We ran PBEsol, with the gap widened to HSE06's on orthorhombic ZnSiAsP (space group I2₁2₁2₁, orthorhombic) and found that its optical dielectric constant ε∞ with the gap opened to match HSE06 is 10.1 and its static dielectric constant with the band gap corrected to the HSE06 value is 11.8.
We ran PBEsol, with the gap widened to HSE06's on Na3LaO3 (space group Pm-3m) and found that its optical dielectric constant ε∞ with the gap opened to match HSE06 is 3.3 and its static dielectric constant with the band gap corrected to the HSE06 value is 12.4.
When monoclinic sodium orthoantimonate (space group P2/c, monoclinic) is calculated with PBEsol, with the gap widened to HSE06's, the optical dielectric constant ε∞ with the gap opened to match HSE06 is 2.9 and the static dielectric constant with the band gap corrected to the HSE06 value is 9.7.
We ran PBEsol, with the gap widened to HSE06's on tetragonal Au₂BaS₂ (space group I4₁/amd, tetragonal) and found that its optical dielectric constant ε∞ with the gap opened to match HSE06 is 5.5 and its static dielectric constant with the band gap corrected to the HSE06 value is 13.8.
We ran PBEsol, with the gap widened to HSE06's on tetragonal InCd₂NaTe₄ (space group I4̄2m, tetragonal) and found that its optical dielectric constant ε∞ with the gap opened to match HSE06 is 6.5 and its static dielectric constant with the band gap corrected to the HSE06 value is 9.5.
We ran PBEsol, with the gap widened to HSE06's on TbHBr2 (space group P63/mmc) (remark: 4f levels left out) and found that its optical dielectric constant ε∞ with the gap opened to match HSE06 is 3.9 and its static dielectric constant with the band gap corrected to the HSE06 value is 6.5.
We ran PBEsol, with the gap widened to HSE06's on monoclinic AlInTe₃ (space group Cc, monoclinic) and found that its optical dielectric constant ε∞ with the gap opened to match HSE06 is 7.9 and its static dielectric constant with the band gap corrected to the HSE06 value is 12.1.
We ran PBEsol, with the gap widened to HSE06's on monoclinic Be₂Si₂As₃P (space group C2, monoclinic) and found that its optical dielectric constant ε∞ with the gap opened to match HSE06 is 9.3 and its static dielectric constant with the band gap corrected to the HSE06 value is 10.3.
We ran PBEsol, with the gap widened to HSE06's on tetragonal Zn₂SeS (space group P4̄m2, tetragonal) and found that its optical dielectric constant ε∞ with the gap opened to match HSE06 is 5.7 and its static dielectric constant with the band gap corrected to the HSE06 value is 9.1.
We ran PBEsol, with the gap widened to HSE06's on ZnSc2S4 (space group Fd-3m) and found that its optical dielectric constant ε∞ with the gap opened to match HSE06 is 6.5 and its static dielectric constant with the band gap corrected to the HSE06 value is 16.8.
We ran PBEsol, with the gap widened to HSE06's on orthorhombic SnGeO₄ (space group Cmmm, orthorhombic) and found that its optical dielectric constant ε∞ with the gap opened to match HSE06 is 4.1 and its static dielectric constant with the band gap corrected to the HSE06 value is 13.6.
When tetragonal ZnCdMg₂S₄ (space group I4̄2m, tetragonal) is calculated with PBEsol, with the gap widened to HSE06's, the optical dielectric constant ε∞ with the gap opened to match HSE06 is 4.4 and the static dielectric constant with the band gap corrected to the HSE06 value is 7.4.
We ran PBEsol, with the gap widened to HSE06's on ZnAlON (space group Pmc21) and found that its optical dielectric constant ε∞ with the gap opened to match HSE06 is 4.0 and its static dielectric constant with the band gap corrected to the HSE06 value is 9.0.
We ran PBEsol, with the gap widened to HSE06's on tetragonal Cu₂BaO₂ (space group I4₁/amd, tetragonal) and found that its optical dielectric constant ε∞ with the gap opened to match HSE06 is 5.1 and its static dielectric constant with the band gap corrected to the HSE06 value is 16.2.
When AlTe (space group P63/mmc) is calculated with PBEsol, with the gap widened to HSE06's, the optical dielectric constant ε∞ with the gap opened to match HSE06 is 7.3 and the static dielectric constant with the band gap corrected to the HSE06 value is 8.8.
When tetragonal Zn₂TeS (space group I4̄2d, tetragonal) is calculated with PBEsol, with the gap widened to HSE06's, the optical dielectric constant ε∞ with the gap opened to match HSE06 is 6.5 and the static dielectric constant with the band gap corrected to the HSE06 value is 9.5.
We ran PBEsol, with the gap widened to HSE06's on tetragonal BeHgSe₂ (space group I4̄2d, tetragonal) and found that its optical dielectric constant ε∞ with the gap opened to match HSE06 is 7.5 and its static dielectric constant with the band gap corrected to the HSE06 value is 14.4.
We ran PBEsol, with the gap widened to HSE06's on monoclinic AuSrO₂ (space group C2/m, monoclinic) and found that its optical dielectric constant ε∞ with the gap opened to match HSE06 is 5.2 and its static dielectric constant with the band gap corrected to the HSE06 value is 14.2.
We ran PBEsol, with the gap widened to HSE06's on Ba2OTe (space group P4/nmm) and found that its optical dielectric constant ε∞ with the gap opened to match HSE06 is 4.8 and its static dielectric constant with the band gap corrected to the HSE06 value is 19.5.
When hexagonal indium monosulfide (space group P6₃/mmc, hexagonal) is calculated with PBEsol, with the gap widened to HSE06's, the optical dielectric constant ε∞ with the gap opened to match HSE06 is 6.1 and the static dielectric constant with the band gap corrected to the HSE06 value is 8.7.
We ran PBEsol, with the gap widened to HSE06's on orthorhombic Sc₂SeS₂ (space group Immm, orthorhombic) (carriers: holes) and found that its optical dielectric constant ε∞ with the gap opened to match HSE06 is 7.4 and its static dielectric constant with the band gap corrected to the HSE06 value is 20.8.
We ran PBEsol, with the gap widened to HSE06's on Ti3GeO8 (space group C222) and found that its optical dielectric constant ε∞ with the gap opened to match HSE06 is 5.0 and its static dielectric constant with the band gap corrected to the HSE06 value is 29.1.
We ran PBEsol, with the gap widened to HSE06's on sphalerite (zinc sulphide) and found that its optical dielectric constant ε∞ with the gap opened to match HSE06 is 5.2 and its static dielectric constant with the band gap corrected to the HSE06 value is 8.4.
When chalcopyrite lithium indium telluride (space group I4̄2d, tetragonal) (carriers: electrons) is calculated with PBEsol, with the gap widened to HSE06's, the optical dielectric constant ε∞ with the gap opened to match HSE06 is 6.4 and the static dielectric constant with the band gap corrected to the HSE06 value is 9.1.